Simulation summary

[r²SCAN+D3(BJ)] Bi4Se4IBr3 [Cm]: electron effective mass m* = 0.28 mₑ